First-principles data

| Compound | Space group | System | Theory | Remark | Substitution energy [eV] |
|---|---|---|---|---|---|
| Sn2Co | #140 | Bi_Sn, 1 out of 16 | r2SCAN | - | 0.76 |
| SrMg2As2 | P-3m1 | Li substituting for Mg, under -3% of biaxial strain in the (0001) plane (on the ordered crystal's own axes), 1 in 12 | PBEsol | doubtful: it includes the strain energy of another functional's geometry | 0.74 |
| Ga3Al2As5 | Cm | P substituting for As (site 5 of 5), 1 in 15 | MS2 | doubtful: it includes the strain energy of another functional's geometry | -0.20 |
| AuBr | Fddd | Se substituting for Br, under +2% of biaxial strain in the (110) plane, 1 in 16 | PET-OMat-S (machine-learned potential) | - | 0.94 |
| Ga2NP | #115 | O_N, 1 out of 8 | MS2 | doubtful: it includes the strain energy of another functional's geometry | -2.11 |
| ordered Sn0.5Ge0.5 | #8 | P_Ge (site 1 of 5), 1 out of 15 | BLYP | doubtful: it includes the strain energy of another functional's geometry | 0.38 |
| Sc2InN3 | P-3m1 | Ti substituting for Sc (site 1 of 2), 1 in 12 | PBEsol | doubtful: it includes the strain energy of another functional's geometry | 0.60 |
| 3C-SiC | - | B_C, 1 out of 27 | WC | doubtful: it includes the strain energy of another functional's geometry | 2.29 |
| Ta2O5 | #65 | N_O (site 3 of 3), 1 out of 20 | SevenNet-0 (machine-learned potential) | - | 4.48 |
| AlGa2In2P5 | #8 | Mg_In (site 1 of 2), 1 out of 6 | PBEsol | - | 0.13 |
| Al2Mg3O6 | #160 | Ga_Mg (site 2 of 3), 1 out of 12 | MACE-MPA-0 (machine-learned potential) | - | 2.71 |
| HfSrSb4 | #39 | Sc_Hf, 1 out of 4 | MACE-MPA-0 (machine-learned potential) | - | -0.86 |
| Al2GaScO6 | #146 | In_Ga, 1 out of 4 | LDA | doubtful: it includes the strain energy of another functional's geometry | 1.05 |
| rhombohedral perovskite NbKO3 | - | Ta_Nb, 1 out of 9 | r2SCAN | - | -0.70 |
| MgKP | #67 | Ca_K, (110) biaxial strain ε∥ = -4.5% (ordered-cell indexing), 1 of 8 sublattice sites | PBEsol | - | 0.56 |
| CoNi2Al3 | P-3m1 | Sn substituting for Al (next to 2 Co and 6 Ni), 1 in 18 | optB88-vdW | doubtful: it includes the strain energy of another functional's geometry | 1.75 |
| HfMoCN | P3m1 | P substituting for N, 1 in 9 | SCAN | doubtful: it includes the strain energy of another functional's geometry | 2.46 |
| RuBiO3 | #161 | Sn_Bi, 1 out of 6 | PBE | doubtful: it includes the strain energy of another functional's geometry | -0.30 |
| stannite Cu2HgGeS4 | I-42m | Al substituting for Hg, under +1.5% of biaxial strain in the (001) plane, 1 in 4 | r2SCAN | - | -1.19 |
| Sn2Si3C5 | P3m1 | N substituting for C (site 5 of 5), 1 in 15 | PBEsol | doubtful: it includes the strain energy of another functional's geometry | -0.16 |
| SnSi2CGe2 | #156 | B_C, 1 out of 4 | r2SCAN+D3(BJ) | doubtful: it includes the strain energy of another functional's geometry | -0.60 |
| KNaMg2F6 | P4/mmm | Rb substituting for K, 1 in 4 | PBEsol | - | 0.15 |
| AlGa3In2Sb6 | #156 | Ge_Sb (site 6 of 6), 1 out of 18 | PBEsol | - | 0.58 |
| CdHgZnS3 | P3m1 | In substituting for Zn, under +2% of biaxial strain in the (0001) plane (on the ordered crystal's own axes), 1 in 4 | PBE | - | 0.61 |
| Pt4TeS3Se4 | P3m1 | Br substituting for Se (site 2 of 2), 1 in 12 | PBE | doubtful: it includes the strain energy of another functional's geometry | 0.25 |
| ordered Sn0.25Ge0.375Si0.375 | #1 | Ga_Si (site 4 of 6), 1 out of 12 | PET-OMat-S (machine-learned potential) | - | -0.20 |
| B2 ZnCu | - | Hf_Zn, 1 out of 16 | PET-OMAD-S (machine-learned potential) | - | 0.64 |
| Si2CGe | #115 | P_Ge, 1 out of 8 | PET-OMat-S (machine-learned potential) | - | -0.65 |
| MoWS3Se | #156 | Re_Mo, 1 out of 4 | LDA | doubtful: it includes the strain energy of another functional's geometry | 1.73 |
| TaSiC2 | P3m1 | N substituting for C (site 4 of 6), 1 in 18 | PET-OMAD-S (machine-learned potential) | - | -1.36 |
| GaAlN2 | Cm | Si substituting for Al (site 2 of 3), 1 in 9 | PBEsol | - | 2.37 |
| Bi2Sb2S3Te3 | Cm | Sn substituting for Bi (next to 6 S), 1 in 6 | PBE+D3(BJ) | - | 0.19 |